Calculated properties

germanium (Ge) (Fd-3m, #227), perfect screw dislocation, Burgers vector 1/2⟨110⟩, line along ⟨110⟩, lowest core structure found, dipole array with cores 20 Å apart
functional: r2SCAN meta-GGA
remark: the same calculation in HSE06 missed its lab check; the cell has little or no gap, so it may not be converged; bands overlap or are partly filled
HOMO position above bulk Ev, bulk bandgap 0.34 eV: 0.11 eV
lowest unoccupied state above the bulk valence band maximum, for a bulk band gap of 0.34 eV: 0.10 eV

aluminum monophosphide (AlP) (F-43m, #216), perfect 60° dislocation, Burgers vector 1/2⟨110⟩, line along ⟨110⟩, glide plane (111), core structure: shuffle set, with a fivefold column, dipole array with cores 18 Å apart
functional: HSE06 on r2SCAN geometries
remark: this method missed its lab check
highest occupied level relative to the bulk VBM, over both cores (bulk band gap 2.28 eV): 0.87 eV
lowest unoccupied level relative to the bulk VBM (over both cores, bulk band gap 2.28 eV): 1.37 eV

aluminium nitride (AlN) (P63mc, #186), threading edge (a-type) dislocation, Burgers vector 1/3⟨11-20⟩, line along [0001], glide plane (1-100), lowest core structure found, dipole array with cores 16 Å apart
functional: dielectric-dependent r2SCAN hybrid on r2SCAN geometries
remark: the same calculation in HSE06 missed its lab check
highest occupied level relative to the bulk VBM, over both cores (bulk band gap 6.64 eV): 0.53 eV
lowest unoccupied level relative to the bulk VBM (over both cores, bulk band gap 6.64 eV): 5.49 eV

SiC (F-43m), Frank partial of vacancy type, Burgers vector 1/3⟨111⟩, line along ⟨110⟩, fault plane (111), lowest core structure found, dipole array with cores 13 Å apart
functional: dielectric-dependent r2SCAN hybrid on r2SCAN geometries
remark: the same calculation in HSE06 missed its lab check; the cell has little or no gap, so it may not be converged
highest occupied level relative to the bulk VBM, over both cores (bulk band gap 2.6 eV): 1.93 eV
lowest unoccupied level relative to the bulk VBM (over both cores, bulk band gap 2.6 eV): 2.65 eV

indium mononitride (InN) (P63mc, #186), threading mixed (a+c) dislocation, Burgers vector 1/3⟨11-23⟩, line along [0001], glide plane (1-100), lowest core structure found, dipole array with cores 19 Å apart
functional: LAK on r2SCAN geometries
remark: the same calculation in HSE06 missed its lab check; the cell has little or no gap, so it may not be converged; bands overlap or are partly filled
highest occupied level relative to the bulk VBM, over both cores (bulk band gap 0.23 eV): 0.32 eV
lowest unoccupied level relative to the bulk VBM (over both cores, bulk band gap 0.23 eV): 0.30 eV

cadmium(II) telluride (CdTe) (F-43m, #216), 30° Shockley partial, Burgers vector 1/6⟨112⟩, line along ⟨110⟩, glide plane (111), lowest core structure found, dipole array with cores 22 Å apart
functional: r2SCAN meta-GGA
remark: the same calculation in HSE06 missed its lab check
highest occupied level relative to the bulk VBM, over both cores (bulk band gap 1.17 eV): 0.36 eV
lowest unoccupied level relative to the bulk VBM (over both cores, bulk band gap 1.17 eV): 1.12 eV